DFT results

crystal & case & functional & remark & result \\
\hline
reaction Rh(MeCp)(chd)* + O* → Rh(chd)* + cyclo[C(CH3)(O)CHCHCHCH]* on Rh(100) & chd: 1,3-cyclohexadiene & RPBE//rev-vdW-DF2 & this method puts whole depositions too far uphill; an adsorbed state has a lower form, perhaps behind a barrier & surface reaction energy ΔE, each adsorbate in its own cell -1.35 eV \\
2H-AlN & germanium–zirconium defect pair (GeAl–ZrAl), charge +1, spin 1/2, about Cs symmetry, nucleus: N with 3 Al at 1.84 to 1.88 Å and 1 Zr at 2.14 Å, 2.14 Å from the atom with the most spin & HSE06 & this charge is never the stable one & isotropic part of the nitrogen-14 hyperfine tensor 0.60 MHz; axial part b of the ¹⁴N hyperfine interaction (A∥ = a_iso + 2b) 2.04 MHz; quadrupolar coupling constant CQ for nitrogen-14 -0.56 MHz; nuclear quadrupole coupling asymmetry η 0.73; N↑ − N↓ in the atom's Voronoi cell 0.053 electrons; PAW-sphere p spin population of the atom 0.012 electrons \\